| Compound | System | Functional | Remark | Result |
|---|---|---|---|---|
| amorphous Si3N4 with 4.3 NH2 and 4.3 NH per nm² | reaction [C2F3O2]* + MoCl5 → Cl* + [C2F3O2]MoCl4 at a full inhibitor layer of CF3COOH (bound by CF3COOH + NH2* → C2O2F3* + NH3; 3.4 per nm²), less one molecule per cell,, 1.16 nm² cell | optB88-vdW//r2SCAN+rVV10 | not checked against measurements; its edge-sharing tetrahedra may be unusually reactive; one patch of a glass that a learned potential made; the slab has a lower form | transition-state energy (relative to the separated reactants) 1.17 eV; activation barrier (from the adsorbed state) 2.38 eV; reaction energy (from the separated reactants to the adsorbed products) -0.48 eV; reaction energy (from the separated reactants to the separated products) 0.29 eV |
| bare ruthenium(0001) | reaction Ru(PhEt)(Et-chd) → Ru(PhEt)* + Et-chd* (Ru(PhEt)(Et-chd) = (1-ethyl-1,4-cyclohexadiene)(ethylbenzene)ruthenium) at a full inhibitor layer of bis(dimethylamino)dimethylsilane (bound by SiMe2(NMe2)2 → SiC6H17N2* + ½ H2; 1.9 per nm²), less one molecule per cell,, 1.57 nm² cell | rev-vdW-DF2//r2SCAN+rVV10 | not checked against measurements | transition-state energy (relative to the separated reactants) -0.37 eV; activation barrier (from the adsorbed state) 0.84 eV; shift of the transition-state energy by the inhibitor (inhibited less uninhibited surface, each at its best site) 1.29 eV |
| amorphous SiO2 with 4.1 OH per nm² | reaction O-H* + Ru(tmm)(CO)3 → O-Ru(CO)3(tmm·H)* (Ru(tmm)(CO)3 = tricarbonyl(trimethylenemethane)ruthenium) at a full inhibitor layer of (tert-butyl)(dimethylamino)dimethylsilane (bound by SiMe2(tBu)(NMe2) + H* → SiC6H15* + C2H7N; 2.1 per nm²), 1.45 nm² cell | r2SCAN+rVV10 | not checked against measurements; from a constrained structure, not a true saddle; one patch of a glass that a learned potential made; the slab has a lower form | transition-state energy (relative to the separated reactants) 1.10 eV; activation barrier (from the adsorbed state) 1.76 eV; shift of the transition-state energy by the inhibitor (inhibited less uninhibited surface, each at its best site) 0.94 eV |
| bare tungsten(110) | reaction [S]* + Ru(tmm)(CO)3 → [S]Ru(tmm)(CO)2* + CO (Ru(tmm)(CO)3 = tricarbonyl(trimethylenemethane)ruthenium) at a full inhibitor layer of butanethiol (bound by BuSH → C4H9* + S* + ½ H2; 2.7 per nm²), 1.48 nm² cell | optB88-vdW//r2SCAN+rVV10 | not checked against measurements; from a constrained structure, not a true saddle | transition-state energy (relative to the separated reactants) 0.41 eV; activation barrier (from the adsorbed state) 1.14 eV |
| OH-terminated amorphous HfO2 (6.7 OH nm⁻²) | reaction O-H* + AlMe2(OiPr) → O-AlMe(OiPr)* + CH4 (AlMe2(OiPr) = isopropoxodimethylaluminium), 1.19 nm² cell | r2SCAN+rVV10 | this method missed its lab check on barriers; one patch of a glass that a learned potential made | transition-state energy (relative to the separated reactants) -1.82 eV |
| OH-terminated amorphous Al2O3 (7.2 OH nm⁻²) | reaction O-H* + WCl5 → O-WCl4* + HCl at a full inhibitor layer of acetic acid (bound by AcOH + OH* → C2H3O2* + H2O; 5.4 per nm²), less one molecule per cell,, 1.11 nm² cell | optB88-vdW//r2SCAN+rVV10 | not checked against measurements; from a constrained structure, not a true saddle; one patch of a glass that a learned potential made; the reference layer relaxed to a lower form; the slab has a lower form | transition-state energy (relative to the separated reactants) 1.37 eV; activation barrier (from the adsorbed state) 3.07 eV; shift of the transition-state energy by the inhibitor (inhibited less uninhibited surface, each at its best site) 2.77 eV |